Calculations on the gas-phase insertion Al(CH3)2Cl + GeH2 → Al(GeH2CH3)(CH3)Cl with ωB97X-D3(BJ) yield a Hirshfeld charge on Al in the product of 0.47 e and a Hirshfeld charge on Ge in the product of 0.13 e.

Calculations on the formation of Al(SiHClCH3)(CH3)2 from Al(CH3)3 and SiHCl via gas-phase insertion with ωB97X-D3(BJ) (remark: an atom bridges the metal and another atom in the product) yield a Hirshfeld charge on Al in the product of 0.40 e and a Hirshfeld charge on Si in the product of 0.19 e.